[HSE] Tl3BiF6 (P21/c), wavelength: 193: refractive index n at 193 nm from the HSE06 band structure = 1.86, optical birefringence at a wavelength of 193 nm based on the HSE06 electronic structure = 0.218
[HSE] AgCu2TaSe4 (P-42m, #111), wavelength: 193: refractive index n at 193 nm from the HSE06 band structure = 1.88, optical birefringence at a wavelength of 193 nm based on the HSE06 electronic structure = 0.159